DFT results

coherently strained Al0.25Ga0.75N on GaN(0001), Ga atom (bonded to 4 N at 1.95 to 1.97 Å; 4.9 Å from the defect's centre; 1.0 Å into the Al0.25Ga0.75N from the interface at the N face (000-1) of GaN) at interstitial H (charge -1; 0.3 Å into the Al0.25Ga0.75N from the interface at the N face (000-1) of GaN) in a stack by HSE06 hybrid DFT (remark: one small model of the interface; the alloy is an ordered stand-in) => ground-state intrinsic atomic orbital (IAO) charge on the gallium atom 0.85 e